Q: What does rVV10 give for orthorhombic carbon disulfide (CS2) [Cmce, no. 64] (under 3 GPa) (remark: doubtful)?
A: The electron effective mass is 0.96 m_e.

Task: estimate the r²SCAN+rVV10 result for orthorhombic tin monoxide (SnO) [Pmn2_1, no. 31] (+4.5% [100]/[001] shear strain).
Answer: electron effective mass 0.35 m_e

Q: What does HISS give for monoclinic Si2H2Cl4 [P2_1/c, no. 14]?
A: The electron effective mass is 1.54 m_e.

Task: estimate the GGA-PBEsol result for NaLiWO4 [I-4].
Answer: electron effective mass 0.86 m_e

Q: What does GGA-PBEsol give for HfIn2F8 [C2/m]?
A: The electron effective mass is 0.91 m_e.

Q: What does r²SCAN+D3(BJ) give for WMoSSe3 [P21/m] (at 1.5 GPa)?
A: The electron effective mass is 0.80 m_e.

Task: estimate the GGA-PBEsol result for hexagonal ZnRbCO3F [P-6m2, no. 187].
Answer: electron effective mass 0.37 m_e

Task: estimate the r2SCAN meta-GGA result for Ga4Al2P3As3 [Pm] (+1.2% uniaxial strain along [100]).
Answer: electron effective mass 0.21 m_e

Task: estimate the HSE06 hybrid DFT result for tetragonal RaLi2SiSe4 [I-42m, no. 121].
Answer: electron effective mass 0.40 m_e

Task: estimate the mBJ result for tetragonal NiRbCsH4 [I-4m2, no. 119] (cell parameters taken from CsRbPdH4).
Answer: electron effective mass 0.94 m_e

Q: What does GGA-PBEsol give for orthorhombic Zn3MgSe3Te [Imm2, no. 44]?
A: The electron effective mass is 0.11 m_e.

Task: estimate the GGA-PBEsol result for orthorhombic AgCNSe [Pnnm, no. 58] (biaxially strained by -1.2% in the (010) plane).
Answer: electron effective mass 0.47 m_e

Task: estimate the r²SCAN+SOC result for orthorhombic HfSrBaS4 [Cmmm, no. 65] (+1% biaxial strain parallel to (001), zero out-of-plane strain) (remark: doubtful).
Answer: electron effective mass 0.28 m_e

Q: What does HSE06 hybrid DFT give for Sr2AlNbO6 [Fm-3m]?
A: The electron effective mass is 0.87 m_e.

Q: What does r2SCAN meta-GGA give for orthorhombic Hg2ZnMgSeTe3 [Amm2, no. 38]?
A: The electron effective mass is 0.07 m_e.

Q: What does MS-PBEl give for orthorhombic HfBa2STe2Se [Immm, no. 71]?
A: The electron effective mass is 0.27 m_e.